Simulation summary

With MPB, on r2SCAN+rVV10 with the gap of HSE06, we obtain for Mg₂Ga₂Se₂S₃ (space group P3̄m1, #164) a smallest distance between the centers of two waveguides for 1310 nm light of 1482 nm. With MPB, on r2SCAN with the gap of HSE06, we obtain for CdI2-type SiS₂ a smallest distance between the centers of two waveguides for 1310 nm light of 1228 nm. Calculations on Cu₂MgIn₂S₅ (space group Cm, #8) with MPB, on r2SCAN with the gap of HSE06 yield a smallest distance between the centers of two waveguides for 1310 nm light of 1350 nm. With MPB, on r2SCAN with the gap of HSE06, we obtain for MgTiN₂ (space group R3̄m, #166) a smallest distance between the centers of two waveguides for 1310 nm light of 978 nm. Calculations on inverse spinel MgGa₂O₄ (space group Imma, #74) with MPB, on r2SCAN+rVV10 with the gap of HSE06 yield a smallest distance between the centers of two waveguides for 1310 nm light of 2771 nm. With MPB, on r2SCAN with the gap of HSE06, we obtain for AgAlSeS (space group I2₁2₁2₁, #24) a smallest distance between the centers of two waveguides for 1310 nm light of 1528 nm.